[vdW-DF2] SnGeBi4Te8 [Cm], sheet, 1 layer (remark: doubtful: it includes the strain energy of another functional's geometry): ΔHf = -0.07 eV per atom
[DFT-PBEsol] Al5Ga7C3 (aluminum gallium carbide) [P1, No. 1] (remark: doubtful: it includes the strain energy of another functional's geometry): ΔHf = 0.34 eV per atom
[DFT (LDA)] Al-Cu compound AlCu [R-3m, No. 166] (remark: doubtful: it includes the strain energy of another functional's geometry): ΔHf = -0.12 eV per atom [lab value: AlCu (C2/m): formation enthalpy = -9.8 kcal/mol (298 K)]
[PET-OMAD-S+D3(BJ) (machine-learned potential)] InAl2N3 [R3]: ΔHf = -0.99 eV per atom
[DFT-PBEsol] ordered InP0.5As0.25Sb0.25 [Pm, No. 6]: ΔHf = -0.13 eV per atom
[PET-OMat-S (machine-learned potential)] Ca4SiGe7 [R3m]: ΔHf = -0.47 eV per atom
[SevenNet-0 (machine-learned potential)] ordered Al0.5In1.5CO [P3m1, No. 156]: ΔHf = -0.28 eV per atom
[revPBE] ZrSi2N4 [Fd-3m, No. 227] (remark: doubtful: it includes the strain energy of another functional's geometry): ΔHf = -0.92 eV per atom
[DFT (LDA)] ordered In0.5Ga0.5Se0.5Te0.5 [P3m1, No. 156] (remark: doubtful: it includes the strain energy of another functional's geometry): ΔHf = -0.37 eV per atom
[SevenNet-l3i5 (machine-learned potential)] pilsenite (Bi4Te3): ΔHf = -0.18 eV per atom
[DFT-PBEsol] NaBiS2 (sodium bismuth sulfide) [R-3m, No. 166]: ΔHf = -0.78 eV per atom
[MACE-MPA-0 (machine-learned potential)] ScZnAlO4 (scandium zinc aluminum oxide) [R3m, No. 160]: ΔHf = -2.88 eV per atom
[WC] Hg7SeSTe5 [Cm, No. 8] (remark: doubtful: it includes the strain energy of another functional's geometry): ΔHf = -0.12 eV per atom
[vdW-DF] ordered Ga0.8Al0.2P0.2As0.8 [Imm2, No. 44] (remark: doubtful: it includes the strain energy of another functional's geometry): ΔHf = -0.38 eV per atom
[DFT (r2SCAN)] Ba5SrGaBiO2 [Pmm2, No. 25]: ΔHf = -1.53 eV per atom
[PET-OMat-S (machine-learned potential)] MnGeCl6 [R3, No. 146] (remark: doubtful: it includes the strain energy of another functional's geometry): ΔHf = -1.08 eV per atom